* RuRhGa2 (P4/mmm), on the lattice of RuRhAl2: rSCAN computed energy band gap 0.0 eV
* Rb2InLuS4 (P2/m), on the lattice of Rb2InScS4: LDA (VWN) computed energy band gap 1.3 eV
* NaAgSe (Cmme), on the lattice of NaAgS: DD-RSH-CAM computed energy band gap 3.5 eV
* ZnMgSc2 (P4/mmm), on the lattice of Sc2AgZn: HSEsol computed energy band gap 0.0 eV
* Al3InN4 (P3m1), on the lattice of GaAl3N4: DFT-PBEsol computed energy band gap 1.7 eV
* In4Bi (P-3m1): HISS computed energy band gap 0.0 eV
* Al2GaB2Sb5 (R3m): hybrid DFT (HSE06) computed energy band gap 0.2 eV
* Ir3Mg (Imm2), at 12 GPa: HISS+SOC computed energy band gap 0.0 eV